Calculated properties

r2SCAN+rVV10 run on amorphous Si2N2O surface with 1.7 NH2/nm², 3.4 OH/nm² and 3.4 NH/nm², etch step (*N)(*O)2Si(NH2) + HF(g) + NH3(g) → (*O)2SiF(NH2) + *NH + NH3(g) (HF breaking the Si-N back bond, with NH3 as the proton's relay), at the Si that starts bonded to O at 1.63, O at 1.64, N at 1.71 and N at 1.72 Å, whose 1.72 Å bond breaks, 1.18 nm² cell (remark: its edge-sharing tetrahedra may be unusually reactive; one patch of a glass that a learned potential made; one site of one small amorphous model; the surface is metastable, as it has a lower form) finished: length of the new Si-F bond in the product = 1.61 Å, length of the new N-H bond in the product = 1.01 Å
r2SCAN+rVV10 run on OCH3-terminated α-cristobalite SiO2(101) at 4.9 OCH3 nm⁻², etch step (*O)3Si(OCH3) + HF(g) + H2O(g) → (*O)3SiF + CH3OH(g) + H2O(g) (HF replacing OCH3, with H2O as the proton's relay), 1.63 nm² cell finished: length of the new Si-F bond in the product = 1.58 Å